DFT results

GaBNSb (#160) by DFT-LDA -> ΔEf -0.15 eV/atom
CuAl3 (#12) by r²SCAN -> ΔEf -0.05 eV/atom
LaScAl2O6 (P4/mmm) by GGA-PBE -> ΔEf -3.05 eV/atom
Hg3Sb2P4 (#215) by MACE-MPA-0 (machine-learned potential) -> ΔEf 0.34 eV/atom
In8P7As (#8) by DFT-LDA (remark: doubtful: it includes the strain energy of another functional's geometry) -> ΔEf -0.22 eV/atom
NaCu4Se3 (P4/mmm) by GGA-PBEsol -> ΔEf -0.30 eV/atom
Al3P2As (#44) by r²SCAN+D3(BJ) (remark: doubtful: it includes the strain energy of another functional's geometry) -> ΔEf -0.69 eV/atom
CsNa2CuSe2 (#99) by DFT-LDA -> ΔEf -0.51 eV/atom
Hf3ZrO8 (#1) by AM05 (remark: doubtful: it includes the strain energy of another functional's geometry) -> ΔEf -3.46 eV/atom
cubic BaFeO3 (Pm-3m), spins ferromagnetic by GGA-PBEsol -> ΔEf -2.00 eV/atom
FeNiS2 (#227) by DFT-LDA -> ΔEf -0.33 eV/atom
AgCu2Sn (#25) by DFT-LDA (remark: doubtful: it includes the strain energy of another functional's geometry) -> ΔEf 0.05 eV/atom
Pb4HgSeTe4 (#160) by PET-OMat-S (machine-learned potential) -> ΔEf -0.33 eV/atom
Sr2ZrSnO6 (P4/mbm) by DFT-LDA (remark: doubtful: it includes the strain energy of another functional's geometry) -> ΔEf -3.18 eV/atom
CuSn4As3 (#187) by PBE+D3(BJ) (remark: doubtful: it includes the strain energy of another functional's geometry) -> ΔEf 0.16 eV/atom
Ta4WZr2C7 (#8) by WC (remark: doubtful: it includes the strain energy of another functional's geometry) -> ΔEf -0.72 eV/atom
Sn5MgSe6 (#99) by r²SCAN+rVV10 -> ΔEf -0.43 eV/atom
KMnSe2 (#160) by PET-OMat-S (machine-learned potential) (remark: not the ground state) -> ΔEf -0.73 eV/atom
PtPd2 (P-3m1) by MACE-MPA-0 (machine-learned potential) -> ΔEf -0.02 eV/atom
NaCl-type stannous sulfide by DFT-LDA -> ΔEf -0.48 eV/atom; vs measured: SnS (herzenbergite, Pnma): formation enthalpy = -0.52 eV/atom
SrGa2Sn2 (#44) by DFT-LDA (remark: doubtful: it includes the strain energy of another functional's geometry) -> ΔEf -0.30 eV/atom
Pb2ZrRuO6 (#225) by MACE-MPA-0 (machine-learned potential) -> ΔEf -1.85 eV/atom
TiTa2Nb3N6 (#8) by GGA-PBEsol -> ΔEf -1.33 eV/atom
PbSn4Se5 (#139) by GGA-PBEsol -> ΔEf -0.46 eV/atom